DFT results

gallium dangling bond back-bonded to three N atoms with an S atom added, near the interface of Si₃N₄ on the polar faces of GaN, 0.6 Å deep in GaN, interface 1, Ga-face (0001) GaN/Si₃N₄
functional: HSE06 hybrid DFT
remark: one site in one model; the site was built around H, so may be tight; a lower structure may be missing; the passivant also bonds to other atoms; its rebonding leaves an atom further out short of a bond; not checked against measurements
passivation reaction energy (negative if exothermic) exchanging atoms with orthorhombic S8 (Fermi level at mid-gap of GaN): 0.72 eV
passivation reaction energy (negative if exothermic) from H2S, releasing H2 (Fermi level at mid-gap of GaN): 1.14 eV

amorphous Al2O3 between W(110) electrodes with 6.2 more O per nm², added O atom (bonded to 3 W at 2.06 to 2.17 Å and 1 Al at 2.17 Å; 1.4 Å outside the electrode's outer plane) at interstitial O (1.4 Å outside the electrode's outer plane) in a stack
functional: r²SCAN ΔSCF
remark: atoms' shifts narrowly missed their lab check; one small model of the interface; the stack has a lower, rebuilt form; the shift's zero is unsure by a few tenths of an eV
O 1s core-level shift relative to the mean binding energy 3 to 5.5 Å from the metal in defect-free amorphous Al₂O₃: -1.36 eV